Calculated properties

According to PBEsol on r2SCAN+rVV10 geometries, V_O point defect at the 180° DW on (010) in o-HfO2 (Pca2_1) (with the tetragonal pattern reversed and the polar layers in register, which is locally Pbca, charge +2, defect at (0.25, 0.25, 0.25) of the non-polar parent's cell, 4-fold O site, one defect per 53 Å² of wall, wall moving with oxygen staying in its cation tetrahedron) (remark: not checked against measurements) has a total barrier to moving the same area of domain wall with no defect present of 1.937 eV. At the PBEsol on r2SCAN+rVV10 geometries level, the Mg_Ti–V_O defect complex at the 180° (100) domain wall in tetragonal BaTiO3 (pseudomorphic to SrTiO3 in a and b, two-site defect carrying charge 0 at (0.5, 0.5, 0.5) and (0.5, 0.5, 0) in the high-symmetry nonpolar cell, 1 per 65 Å² of DW, motion in the flat-wall approximation) (remark: not checked against measurements) shows a total barrier to moving the same area of domain wall with no defect present of 0.307 eV. At the r2SCAN on r2SCAN+rVV10 geometries level, Y in place of Hf paired with a vacancy of O at the 180° domain wall on (010) in polar orthorhombic (Pca21) HfO2 (with the tetragonal pattern kept and the polar layers in register, charge +1, defect at (0, 0, 0) and (-0.25, -0.25, -0.25) of the non-polar parent's cell, 3-fold O site, one defect per 53 Å² of wall, wall moving with oxygen staying in its cation tetrahedron) (remark: not checked against measurements) shows a total barrier to moving the same area of domain wall with no defect present of 0.282 eV. According to r2SCAN on r2SCAN+rVV10 geometries, the Fe_Ti–V_O defect complex at the 180° (100) domain wall in tetragonal PbTiO3 (pseudomorphic to SrTiO3 in a and b, two-site defect carrying charge +1 at (0.5, 0.5, 0.5) and (0.5, 0, 0.5) in the high-symmetry nonpolar cell, 1 per 65 Å² of DW, motion in the flat-wall approximation) (remark: not checked against measurements) has a total barrier to moving the same area of domain wall with no defect present of 0.330 eV. According to r2SCAN on r2SCAN+rVV10 geometries, Li-site Zn at the (11-20) 180° domain boundary in R3c LiNbO3 (Y-wall, charge state +1, defect site (0.25, 0.25, 0.25) in rhombohedral coordinates of the non-polar reference structure, 82 Å² wall area per defect) (remark: not checked against measurements) has a total barrier to moving the same area of domain wall with no defect present of 0.214 eV. At the PBEsol on r2SCAN+rVV10 geometries level, a substitutional La atom occupying the Hf site at the (011) wall between head-to-tail 90° domains in polar orthorhombic HfO2 (Pca21) (twinned by (a,c,b) so that b and c swap, net defect charge -1, site (0.5, 0.5, 0) of the nonpolar prototype cell, 74 Å² of domain wall for each defect, wall propagation with oxygens staying within their cation tetrahedra) (remark: not checked against measurements) shows a total barrier to moving the same area of domain wall with no defect present of 0.079 eV. At the r2SCAN on r2SCAN+rVV10 geometries level, H⁺ bound to O at the 180° (110) domain wall in orthorhombic Pca2_1 HfO2 (with the tetragonal pattern reversed and the polar layers in register, charge +1, defect at (0.25, 0.75, 0.25) of the non-polar parent's cell, 3-fold O site, one defect per 73 Å² of wall, wall moving with oxygen crossing the cation plane) (remark: not checked against measurements; depends on the cell's width) shows a total barrier to moving the same area of domain wall with no defect present of 0.283 eV. According to r2SCAN+rVV10, Li in place of Zn at the 180° domain wall on (21-30) in wurtzite ZnO (an IDB* with a kink every 2½ cells, whose step moves those kinks, charge -1, one defect per 89 Å² of wall) (remark: not checked against measurements) has a total barrier to moving the same area of domain wall with no defect present of 0.491 eV. According to LDA on r2SCAN+rVV10 geometries, Zn in place of Ga at the 180° domain wall on (10-10) in wurtzite GaN (the zigzag inversion boundary IDB*, charge -1, one defect per 99 Å² of wall, wall moving held flat) (remark: not checked against measurements) has a total barrier to moving the same area of domain wall with no defect present of 3.459 eV. According to LDA on r2SCAN+rVV10 geometries, aluminum substituted on the hafnium site at the 180° domain wall on (010) in ferroelectric Pca2_1 HfO2 (with the tetragonal pattern reversed and the polar layers in register, which is locally Pbca, charge -1, defect at (0, 0, 0) of the non-polar parent's cell, one defect per 53 Å² of wall, wall moving with oxygen staying in its cation tetrahedron) (remark: not checked against measurements) has a total barrier to moving the same area of domain wall with no defect present of 1.975 eV. According to r2SCAN on r2SCAN+rVV10 geometries, Mg dopant on the Al sublattice at the (21-30)-plane 180° domain wall in wurtzite AlN (defect of charge -1, one per 83 Å² of domain wall, +4% biaxial strain at right angles to the polar axis, IDB* advancing by moving its pre-existing kinks (one every 2½ cells)) (remark: not checked against measurements) has a total barrier to moving the same area of domain wall with no defect present of 0.678 eV. At the HSE06 on r2SCAN+rVV10 geometries level, a vacancy of N at the 180° domain wall on (10-10) in wurtzite AlN (the zigzag inversion boundary IDB*, at +4% biaxial strain across the polar axis, charge +1, one defect per 94 Å² of wall, wall moving held flat) (remark: not checked against measurements) shows a total barrier to moving the same area of domain wall with no defect present of 1.975 eV. According to HSE06 on r2SCAN+rVV10 geometries, Sc_Ga–V_N pair at the 180° (21-30) DW in wurtzite-phase GaN (stepped IDB* (a kink each 2½ cells), propagating through movement of those kinks, net defect charge +1, defect coordinates (0.333, 0.667, 0) and (-0.333, 0.333, 0) referred to the cell of the nonpolar parent phase, one defect in each 87 Å² of wall) (remark: not checked against measurements) has a total barrier to moving the same area of domain wall with no defect present of 1.137 eV. At the LDA on r2SCAN+rVV10 geometries level, O dopant on the N sublattice at the (21-30)-plane 180° domain wall in wurtzite AlN (IDB* structure, kink-kink separation 2.5 cells, kink-mediated wall motion using the existing kinks, defect charge state q = +1, areal density 1/(82 Å²) on the wall) (remark: not checked against measurements) shows a total barrier to moving the same area of domain wall with no defect present of 0.976 eV. At the PBEsol on r2SCAN+rVV10 geometries level, Sc in place of Al paired with O in place of N at the 180° domain wall on (21-30) in wurtzite AlN (an IDB* with a kink every 2½ cells, whose step moves those kinks, charge +1, defect at (0.333, 0.667, 0) and (0.667, 0.333, 0) of the non-polar parent's cell, one defect per 82 Å² of wall) (remark: not checked against measurements) shows a total barrier to moving the same area of domain wall with no defect present of 0.940 eV. According to HSE06 on r2SCAN+rVV10 geometries, Ti in place of Zn at the 180° domain wall on (21-30) in wurtzite ZnO (an IDB* with a kink every 2½ cells, whose step moves those kinks, charge +2, one defect per 89 Å² of wall) (remark: not checked against measurements) has a total barrier to moving the same area of domain wall with no defect present of 0.486 eV.